DFT results

Compound & System & Functional & Remark & Principal component of A(¹⁴N) with the smallest absolute value [MHz] & Nitrogen-14 hyperfine interaction tensor eigenvalue with the middle absolute value [MHz] & ¹⁴N hyperfine A-tensor eigenvalue with the largest absolute value [MHz] & Core contribution to A$_{iso}$(¹⁴N) [MHz] \\
\hline
2H-AlN & complex of substitutional carbon on the nitrogen site and substitutional carbon on the nitrogen site, charge +1, spin 1/2, about Cs symmetry, nucleus: N with 4 Al at 1.86 to 1.90 Å, 3.16 Å from the atom with the most spin, mean of 2 alike & HSE & this charge is never the stable one & 3.17 & 3.22 & 7.18 & -1.19 \\